| Crystal | Space group | System | Functional | Remark | Result | experimental value |
|---|---|---|---|---|---|---|
| Br8Nb3 | - | neutral V_Br (site 2 of 4) in a sheet, 33-atom supercell, Br-rich conditions | PET-OMat-S (machine-learned potential) | - | formation energy 3.11 eV | - |
| monoclinic ordered YTa0.5Nb0.5O4 | No. 5 | - | optB88-vdW | - | electron effective mass 3.07 m_e | - |
| monoclinic Ag5Pt7 | No. 10 | - | r2SCAN-L | - | density of states within about 0.4 eV of the Fermi level 0.838 states/eV per atom | - |
| Au5Cu | P-62m | (10-10) surface, 12.7 Å film | r2SCAN+SOC | - | density of states within about 0.2 eV of the Fermi level 0.272 states/eV per atom | - |
| (110)-oriented tetragonal AgCo5Ti4 surface | No. 123 | 6.3 Å thick film | hybrid DFT (HSE06) | - | density of states within about 0.2 eV of the Fermi level 0.505 states/eV per atom | - |
| tetragonal Al5Co2Ni3 | No. 123 | - | DFT (LDA) | - | density of states within about 0.4 eV of the Fermi level 0.514 states/eV per atom | - |
| hexagonal Al3CoCuHf3Rh | No. 174 | neutral V_Hf, supercell of 27 atoms | DFT-PBEsol | - | density of states within about 0.4 eV of the Fermi level 0.539 states/eV per atom | - |
| C40 CrSi2 | No. 180 | - | r2SCAN+SOC | - | calculated widest gap near the Fermi level 0.573 eV; calculated gap between filled and empty levels 0.573 eV | band gap = 0.35 eV (C40, thermal gap, resistivity and Hall effect) |
| tetragonal Al5CuIrNi3 | No. 99 | - | hybrid DFT (HSE06) | - | density of states within about 0.2 eV of the Fermi level 0.242 states/eV per atom | - |
| trigonal ordered Mg0.25Cd0.5Hg0.25Te | No. 156 | neutral V_Te (next to 1 Hg and 3 Mg), 32-atom simulation cell, with respect to the elemental phases | r2SCAN+D3(BJ) | doubtful: it includes the strain energy of another functional's geometry | formation energy 2.48 eV | - |
| rhombohedral HgSe2Sn | No. 160 | ultrathin sheet, N = 3 layers | MS2 | doubtful | work function 4.27 eV | - |
| hexagonal Au2CuSn3 | No. 182 | - | vdW-DF3-opt2 | doubtful: it includes the strain energy of another functional's geometry | formation energy -0.12 eV/atom | - |
| (11-20)-oriented hexagonal ordered HfSb0.25As0.25P0.5 surface | No. 187 | 9.3 Å thick film | r2SCAN+SOC | doubtful: it includes the strain energy of another functional's geometry | surface energy 1.71 J/m2 | - |
| (100)-oriented tetragonal MgSn2Y surface | No. 139 | 9.0 Å thick film | hybrid DFT (HSE06) | doubtful | density of states within about 0.2 eV of the Fermi level 0.461 states/eV per atom | - |
| tetragonal MgNi2P2 | No. 139 | - | MACE-MPA-0 (machine-learned potential) | - | volume 13.4 Å³/atom | - |
| orthorhombic Pd4Sr2Zn5 | No. 69 | Mg_Zn (site 3 of 3), site fraction 1/15 | r2SCAN+rVV10 | - | density of states within about 0.4 eV of the Fermi level 0.342 states/eV per atom | - |
| Bi2Sb2STe5 | P2/m | sheet, 1 layer | PET-OMat-S+D3(BJ) (machine-learned potential) | - | cleavage energy 0.39 J/m2 | - |
| (110)-oriented tetragonal Cu4Rh3 surface | No. 139 | 3.8 Å thick film | DFT (r2SCAN) | - | density of states within about 0.2 eV of the Fermi level 1.513 states/eV per atom | - |
| Ti2Pd2Sn | R-3m | - | DFT (r2SCAN) | - | calculated band gap 0.00 eV | - |
| cubic AuCr4InS8 | No. 216 | neutral In_Cr, 28-atom simulation cell, with respect to the elemental phases | DFT (r2SCAN) | - | formation energy 1.16 eV | - |
| (100)-oriented orthorhombic GeO2 surface | No. 62 | 7.2 Å thick film | GW (G₀W₀@r2SCAN) | - | calculated smallest direct gap 5.654 eV | bulk GeO2 (rutile, P42/mnm): band gap = 4.68 eV |
| TaMoN2 | P-3m1 | (10-10) surface, 12.4 Å film | hybrid DFT (HSE06) | - | density of states within about 0.2 eV of the Fermi level 0.289 states/eV per atom | - |
| GaMnSn | - | (001)-oriented film, ca. 12 Å thick | DFT-PBEsol | - | lattice constant a 4.075 Å; mean distance to the nearest neighbour 2.633 Å; height between the outermost atoms 10.48 Å | - |
| Ag4Ca5Zn | - | (101)-oriented film, t_film ≈ 7 Å, surface ∥ parent {510}_cubic | hybrid DFT (HSE06) | - | calculated band gap 0.00 eV | - |
| trigonal BaNbO8P2 | No. 164 | - | DFT (LDA) | doubtful: it includes the strain energy of another functional's geometry | formation energy -2.89 eV/atom | - |
| tetragonal Ga2ScZn2 | No. 139 | - | r2SCAN+rVV10 | - | formation energy -0.39 eV/atom | - |
| hexagonal In5Sr | No. 191 | - | r2SCAN+rVV10 | - | formation energy -0.31 eV/atom | - |
| tetragonal ordered Mg0.125Zn0.875O | No. 121 | neutral Li_i, supercell of 32 atoms | AK13 | - | calculated widest gap near the Fermi level 1.965 eV; calculated gap between filled and empty levels 0.000 eV | - |
| orthorhombic AlCr | No. 74 | - | SCAN | - | density of states within about 0.4 eV of the Fermi level 0.770 states/eV per atom | - |
| orthorhombic CsF7Y2 | No. 65 | neutral V_F (site 1 of 3), 40-atom simulation cell, with respect to the elemental phases | SevenNet-l3i5 (machine-learned potential) | - | formation energy 4.68 eV | - |
| CoNi2 | - | (0001)-oriented film, t_film ≈ 12 Å, surface ∥ parent {111}_cubic | PBEsol+SOC | - | density of states within about 0.2 eV of the Fermi level 1.299 states/eV per atom; largest spin moment on one atom 1.704 μB; largest orbital moment on one atom, in size 0.074 μB | - |
| tetragonal ordered Cd0.25Hg0.25Zn0.5S | No. 111 | Ag_Zn, site fraction 1/8 | DFT (LDA) | - | substitution energy 2.05 eV | - |